Simulation summary

| Compound | Symmetry | Case | Functional | ¹⁴N nuclear quadrupole coupling constant [MHz] | N↑ − N↓ in the atom's Voronoi cell [electrons] |
|---|---|---|---|---|---|
| wurtzite AlN | P6₃mc | Zr_Al-C_N pair, charge -1, spin 1/2, about Cs symmetry, nucleus: N with 4 Al at 1.89 to 1.91 Å, 3.52 Å from the atom with the most spin | r²SCAN on HSE06 geometries | -0.16 | 0.021 |